Compound; Symmetry; Method; Remark; Ru3Ni2Al5–Ru3Cu2Al5 mixing energy (P2/m endmembers as reference) [meV/atom]
monoclinic Ru3CuNiAl5; Pm; GGA-PBEsol; doubtful; -3.244